Simulation summary

Task: estimate the GGA-PBEsol result for ZrNb₂RuSi₄ [Pm].
Answer: average volume per atom 15 A^3/atom

Task: estimate the GGA-PBE result for RbAgCl2 [P4/mmm].
Answer: m_e* 0.33 m0

Q: What does PBE+U give for GdTi₄Cu₈ [I4/mmm]?
A: The magnetization M is 0.0 μB per atom.

Task: estimate the SevenNet-l3i5 (machine-learned potential) result for YGe₂NbO₈ [I-4] (uniaxial strain ∥ [100]: +2%).
Answer: average volume per atom 11 A^3/atom